DFT results

1. single oxygen vacancy flanked by 2 N that substitute for 2 O, near the interface of amorphous HfO2 on amorphous In2O3, 1.3 Å into the amorphous In2O3 from interface 1: TASK (remark: one site in one model; shallow levels aren't counted; a nearby site is lower; a lower state of another sort isn't counted) stable charge with the Fermi level at the VBM of amorphous In2O3 4 e, stable charge with the Fermi level at the CBM of amorphous In2O3 0.00 e